## TaCl5* → TaCl4* + Cl* over Al-terminated Al3Ta(110) in the presence of 5.0 C2H5 per nm², surface cell area 1.4 nm²
r2SCAN+rVV10//rev-vdW-DF2 results
remark: the same calculation in rev-vdW-DF2 missed its lab check on clean surfaces' barriers; the layer rearranges into a higher form than its reference, and a lower one may exist; no saddle was found on the path; it binds differently on the clean surface
highest energy along the proposed pathway minus the clean-surface value, both relative to the gas phase: 2.51 eV